Simulation summary

Crystal	Space group	System	Method	Remark	Work function φ [eV]
Co5Al	P-62m	(10-10) surface, 14.9 Å film	hybrid DFT (HSE06)	doubtful: the cells may be in different spin or electronic states, so their differences needn't come from the stated change	4.38
HfTiTaPd(110) surface	P4mm	4.6 Å slab	DFT (r2SCAN)	-	3.95
VCoPtPd(100) surface	I-4m2	3.7 Å slab	PBEsol+SOC	-	5.08
LaPtRhGe2(100) surface	P4/nmm	4.3 Å slab	hybrid DFT (HSE06)	-	3.88
BaAg2Ge2	-	(100) film, about 9 Å thick, with Au for the outermost Ag	DFT (PBEsol)	-	3.86
Nb3Al2	P4/mbm	(100) surface, 7.0 Å film	AM05	-	3.77
TiGe	Cmcm	(001) surface, 16.5 Å film	hybrid DFT (HSE06)	-	3.91
FeCo4Ni3(11-20) surface	R3m	3.7 Å slab	DFT (PBEsol)	-	4.56
NaCl-type NpSe(110) surface	-	8.0 Å slab	LDA+SOC	-	3.19
Hf4AuZnN2(11-20) surface	P-6m2	8.0 Å slab	DFT (PBEsol)	-	3.38
PtCuAl4(001) surface	C2/m	14.1 Å slab	hybrid DFT (HSE06)	-	4.47
Ru2AlSi(110) surface	P4/mmm	6.2 Å slab	MS-B86bl	-	4.64
UWC2(001) surface	Pnma	16.5 Å slab	hybrid DFT (HSE06)	-	5.05
Mg3La2Zn3(11-20) surface	R3m	5.0 Å slab	DFT (PBEsol)	-	3.50
Zr5NO2	-	(110) film, about 10 Å thick (on the ordered crystal's own axes), with Se for the outermost O	vdW-DF3-opt1	-	3.63
Ta2Si(100) surface	I4/mcm	6.1 Å slab	DFT (PBEsol)	-	3.97
TiNbV(110) surface	P4/nmm	6.7 Å slab	DFT (r2SCAN)	-	4.60
MgPdGa(10-10) surface	P-62m	14.9 Å slab	SOGGA	-	4.24
Ta3Mo3S5NSe6	-	2D form, two dopants in close proximity	DFT (LDA)	doubtful	6.08
TaNbWMo3(100) surface	P21/m	13.5 Å slab	DFT (PBEsol)	-	4.61
CuSnSb	F-43m	(110) surface, 4.6 Å film	r2SCAN+SOC	-	4.50
Pt6Zn8Al	R-3	(10-11) surface, 11.7 Å film	DFT (LDA)	-	4.62
Ca2Rh(100) surface	I4/mcm	10.4 Å slab	hybrid DFT (HSE06)	-	2.62
Pd2Ge3(001) surface	Pnma	9.5 Å slab	optB88-vdW	-	4.70